At the r²SCAN level, an In atom (bonded to 5 O; to 4 O without the defect; 3.32 Å from the defect) at interstitial H (charge -1; as H on metal; nearest metals Zn at 1.6 Å, In at 2.0 Å, Ga at 2.9 Å, Ga at 3.1 Å and In at 3.3 Å) in a-InGaZnO₄ at a low density of 5.24 g/cm³ (remark: such values missed their lab check, which had only other elements; a learned potential made the glass; usually not the lowest form at this charge) shows a ¹¹⁵In nuclear quadrupole coupling constant (C_Q) of 381 MHz and an electric field gradient asymmetry parameter of 0.60.